Calculated properties

## tetragonal NbPd [P4/mmm], (110) slab, slab thickness = 7.9 Å
GGA-PBEsol results
surface energy: 2.49 J/m²

## tetragonal Al5P2Sb3 [I-4m2], (100) slab, slab thickness = 8.3 Å
r2SCAN meta-GGA results
surface energy: 0.69 J/m²

## hexagonal La3RhPt2Sn3 [P-62m], (10-10) slab, slab thickness = 13.1 Å
HSE06 hybrid DFT results
remark: doubtful: it includes the strain energy of another functional's geometry
surface energy: 1.16 J/m²

## tetragonal MgLa3Al2 [P4/mmm], (110) slab, slab thickness = 5.3 Å
HSE06 hybrid DFT results
remark: doubtful: it includes the strain energy of another functional's geometry
surface energy: 0.84 J/m²

## triclinic Ag2PdCoF6 [P-1], (110) slab, slab thickness = 12.8 Å
r2SCAN meta-GGA results
surface energy: 0.68 J/m²

## rhombohedral YLuO3 [R-3], (0001) slab, slab thickness = 19.8 Å
HSE06 hybrid DFT results
surface energy: 1.50 J/m²

## Rb4PtAs2 [R-3m], (11-20) surface, 14.5 Å film
GGA-PBEsol results
surface energy: 0.27 J/m²

## monoclinic Ag4Al3 [Cm], (010) slab, slab thickness = 4.4 Å
HSE06 hybrid DFT results
remark: doubtful: it includes the strain energy of another functional's geometry
surface energy: 0.97 J/m²

## tetragonal SnTe3 [P4/nmm], (001) slab, slab thickness = 12.9 Å
GGA-PBEsol results
surface energy: 0.16 J/m²

## Rb2HgGeSe4 [I-4], (100) surface, 15.5 Å film
mBEEF results
remark: doubtful: it includes the strain energy of another functional's geometry
surface energy: 0.16 J/m²

## orthorhombic LaIrIn4 [Pmma], (001) slab, slab thickness = 7.4 Å
r2SCAN+SOC results
remark: doubtful: it includes the strain energy of another functional's geometry
surface energy: 0.95 J/m²

## monoclinic CdZn2O3 [Cc], (010) slab, slab thickness = 10.1 Å
HISS results
remark: doubtful: it includes the strain energy of another functional's geometry
surface energy: 0.99 J/m²

## monoclinic Ni3Bi2Te2 [C2/m], (110) slab, slab thickness = 11.3 Å
r2SCAN+rVV10 results
surface energy: 0.75 J/m²

## rhombohedral YScAsTe [R3m], (11-20) slab, slab thickness = 4.0 Å
DFT-LDA results
remark: doubtful: it includes the strain energy of another functional's geometry
surface energy: 1.07 J/m²

## monoclinic NbCrTe5 [P2_1/m], (100) slab, slab thickness = 8.8 Å
PET-OMat-S (machine-learned potential) results
surface energy: 0.42 J/m²

## zinc-blende BP [F-43m], (110) surface, 9.6 Å film
GGA-PBEsol results
surface energy: 2.20 J/m²

## orthorhombic Cs3VO2S2 [Imm2], (100) slab, slab thickness = 13.0 Å
GGA-PBEsol results
remark: doubtful: the cells may differ in a second way, such as a distortion that only some of them made, so their differences needn't come from the stated change
surface energy: 0.02 J/m²

## BaYPt2P2 [P-3m1], (11-20) surface, 10.3 Å film
r2SCAN+D3(BJ)-ATM+SOC results
surface energy: 1.34 J/m²

## tetragonal ZrSnO4 [I-4m2], (100) slab, slab thickness = 4.0 Å
DFT-LDA results
remark: doubtful: it includes the strain energy of another functional's geometry
surface energy: 1.11 J/m²

## orthorhombic TiMo11 [Cmmm], (010) slab, slab thickness = 19.9 Å
EAM (force field) results
surface energy: 2.19 J/m²

## rhombohedral Mg3TiRh4 [R-3m], (11-20) slab, slab thickness = 4.3 Å
HSE06 hybrid DFT results
remark: doubtful: it includes the strain energy of another functional's geometry
surface energy: 1.76 J/m²

## trigonal Pb6Se5Te [P-3m1], (10-10) slab, slab thickness = 11.3 Å
MS0 results
remark: doubtful: it includes the strain energy of another functional's geometry
surface energy: 0.37 J/m²

## tetragonal GeSiC [I4_1md], (110) slab, slab thickness = 5.9 Å
r2SCAN meta-GGA results
surface energy: 1.86 J/m²

## monoclinic Sr3Al2Ge4 [C2/m], (110) slab, slab thickness = 15.8 Å
BEEF-vdW results
remark: doubtful: it includes the strain energy of another functional's geometry
surface energy: 0.71 J/m²

## trigonal CoPdCuSn [P3m1], (11-20) slab, slab thickness = 3.9 Å
GGA-PBEsol results
surface energy: 1.31 J/m²

## trigonal Ba2NiF6 [P-3m1], (0001) slab, slab thickness = 9.0 Å
r2SCAN meta-GGA results
surface energy: 0.47 J/m²

## tetragonal Nb4RhPt3 [P4/mmm], (110) slab, slab thickness = 5.9 Å
r2SCAN meta-GGA results
surface energy: 2.49 J/m²

## tetragonal MgZnS2 [I-42d], (110) slab, slab thickness = 9.8 Å
r2SCAN meta-GGA results
surface energy: 0.61 J/m²

## monoclinic PdNi [C2/m], (001) slab, slab thickness = 13.0 Å
MEAM (force field) results
surface energy: 1.78 J/m²

## IrRhZnSn [F-43m], (110) surface, 8.8 Å film
DFT-LDA results
remark: doubtful: it includes the strain energy of another functional's geometry
surface energy: 1.63 J/m²

## MgRu2Sn2 [P4/mbm], (100) surface, 7.4 Å film
GGA-PBEsol results
surface energy: 1.96 J/m²

## orthorhombic Ca6PdAu5 [Cmmm], (010) slab, slab thickness = 7.5 Å
r2SCAN+SOC results
remark: doubtful: it includes the strain energy of another functional's geometry
surface energy: 0.71 J/m²